Computed values

We ran mBEEF on CuP in Cmcm, No. 63 (remark: doubtful) and found that its DOS within ~0.2 eV of E_F is 0.374 states/eV per atom and its average electron speed at the Fermi level is 7.015 10⁵ m/s.
When TiCu4Al3 in P4/mmm, No. 123 is calculated with HSE06 (remark: without LO-TO splitting), the top zone-centre optical mode is 325 1/cm.
When K2CaH3F in Immm, No. 71 (+1% equibiaxial strain in (001)) is calculated with PBEsol, the calculated smallest direct gap is 3.200 eV.
When V4Ni in C2/m, No. 12 (-1.5% equibiaxial strain in (001)) is calculated with r2SCAN, the DOS within ~0.2 eV of E_F is 1.145 states/eV per atom, the elastic strain energy is 5.112 meV per atom and the mean biaxial stress (tension positive) is -3.991 GPa.
We ran PBEsol on RuCu4 in R-3m, No. 166 and found that its elastic stiffness constant C33 is 324.3 GPa, its elastic stiffness constant C44 is 67.02 GPa, its Poisson's ratio (Hill) is 0.343, its longitudinal sound velocity v_l (polycrystalline) is 5.392 km/s, its polycrystalline transverse sound velocity is 2.638 km/s and its Debye temperature from elastic constants is 386.3 K.
We ran r2SCAN on CoSiP2 in C2, No. 5 and found that its DOS within ~0.4 eV of E_F is 0.475 states/eV per atom and its highest phonon frequency at q = 0 for the cell used in the calculation is 528.3 1/cm.
We ran PBEsol on RhPS in P2_13, No. 198 and found that its formation energy per atom is -0.85 eV atom⁻¹.
We ran r2SCAN on Ni2AuCu in Cmmm and found that its calculated density is 12.38 g cm⁻³, its average nearest-neighbor distance is 2.594 Å, its cell length a is 5.187 Å, its unit cell dimension b is 7.207 Å, its length of lattice vector c is 2.711 Å and its mean distance d_avg of the 12 nearest atoms from the Cu site is 2.618 Å.
When TaNb3Mo4 in Pmmm is calculated with HSE12s, the calculated band gap is 0.00 eV.
We ran PBEsol on FrRbKNaOBr2 in Imm2, No. 44 and found that its electron effective mass m* is 0.32 m_e.
We ran HSE03+SOC on YCuInGa4 in P4/mmm, No. 123 and found that its calculated band gap is 0.00 eV.
We ran HSE06 on Cs2MoF5 in P4/mmm (remark: not the ground state) and found that its formation energy per atom is -2.77 eV atom⁻¹.
When FeO2 in P4_2nm, No. 102 is calculated with PBEsol, the largest local spin magnetic moment μ_spin is 1.372 Bohr magnetons.
We ran PBEsol+DMFT on MgTiIrIn in F-43m, No. 216 and found that its calculated band gap is 0.84 eV.
When Ta8MnMo in P-1, No. 2 (P = 10 GPa) is calculated with r2SCAN, the d_max from Mn to its first coordination shell is 2.682 Å and the volume change is -4.263 %.
We ran r2SCAN on MgLi2SnSSe3 in Cm, No. 8 and found that its calculated band gap is 2.04 eV.